- reaction Hf(MeCp)N* → HfN* + (MeCp)* on Hf/N-terminated HfN(100): r2SCAN+rVV10//rev-vdW-DF2 (remark: this method puts whole depositions too far uphill) reaction energy at infinite separation of the adsorbed species 0.64 eV
- amorphous phase of In-Ga-Zn-O with 1:4:1 cation stoichiometry, Ga atom (bonded to 4 O; 3.58 Å from the defect) (the higher in coupling of 2 such) at an O vacancy (charge +2; the missing O was bonded to 2 Ga and 2 Zn; nearest metals Ga at 2.0 Å, Zn at 2.4 Å, Ga at 2.8 Å, Zn at 2.9 Å and Zn at 3.3 Å): r²SCAN (remark: such values missed their lab check; a learned potential made the glass) C_Q (e²qQ/h) of ⁷¹Ga 33.4 MHz, quadrupolar asymmetry parameter η_Q 0.71
- bare AlN(10-10) surface, surface Al atom (bonded to 3 N, and to O of the adsorbate; level with the adsorbate-free surface's top heavy atom; one of 5 alike) beside reacted W(CO)6 (split into C6O5W (on Al and N) and O (on Al)), adsorption density 1.08 nm⁻²: r2SCAN+rVV10 (remark: other products may be lower) shortest Al-N bond distance 1.80 angstrom, longest Al-N bond distance 1.88 angstrom, aluminum–oxygen bond distance to the adsorbate 1.94 angstrom
- MgZnO2:Ge (space group Pmc2₁) with Ge substituting 6.25% of Mg, [Ge_Mg] = 1.3×10²¹ cm⁻³, ordered alloy, periodic dopants in charge state q = 0, undoped lattice parameters from r2SCAN, w/o SOC: r²SCAN (remark: not checked against measurements; the valence band edge is ill-defined) calculated first moment of the lowest in-gap impurity band above the VBM 0.13 eV, calculated lower edge of the lowest in-gap impurity band relative to the VBM 0.04 eV, calculated upper band edge of the lowest dopant band within the bandgap, referenced to the VBM 0.21 eV, filling fraction of the lowest-lying in-gap impurity band 100 %, fraction on Ge of the lowest impurity band in the gap 0.0 %, percentage of the lowest in-gap impurity band on the neighbors of Ge 20 %
- 3C-SiC, Re substitutional on C, q = +1, spin moment 2 μB, Re relaxed off-site, without phonon-carrier scattering: r2SCAN + T-matrix and Boltzmann transport (remark: this method missed its lab check on dopants that give free carriers; the defect's scattering is probably a little low; leaves out scattering by the defect's spin or reorientation; rough, as it's largely extrapolated to long waves) lattice thermal conductivity at 300 K for a defect concentration of 1 × 10²¹ cm⁻³ 37.5 W m-1 K-1
- a-InGaO (In:Ga = 1:5), Ga atom (bonded to 4 O; 3.03 Å from the defect) at interstitial H (charge -1; as H on metal; nearest metals Ga at 1.6 Å, In at 2.3 Å, Ga at 3.0 Å, In at 3.1 Å and Ga at 3.2 Å): HSE06 on r2SCAN geometries (remark: such values missed their lab check; a learned potential made the glass; usually not the lowest form at this charge) C_Q (e²qQ/h) of ⁷¹Ga -10.7 MHz
- c-In2O3, Os substitutional on In, charge +2, spin 3/2, on the In site with 6 O at a mean 2.18 Å, about S6 symmetry, nucleus: In with 6 O at 2.11 to 2.24 Å, 3.86 Å from the atom with the most spin, mean of 6 alike: HSE indium-115 quadrupole coupling constant eQV_zz/h -140 MHz, electric field gradient asymmetry parameter 0.31, ∫(ρ↑ − ρ↓) dV over the atom's Voronoi cell 0.002 electrons, s contribution to the site's PAW-sphere spin magnetisation 0.001 electrons, p-projected spin magnetization within the atom's PAW sphere 0.001 electrons, d-orbital spin population in the atom's PAW sphere 0.001 electrons
- Ge, substitutional Ru, at the measured lattice, charge -1, spin 1/2, about C3v symmetry, nucleus: Ge with 4 Ge at 2.44 to 2.45 Å, 8.08 Å from the atom with the most spin, mean of 3 alike: PBEsol on HSE06 geometries (remark: sensitive to the k-mesh) ∫(ρ↑ − ρ↓) dV over the atom's Voronoi cell 0.008 electrons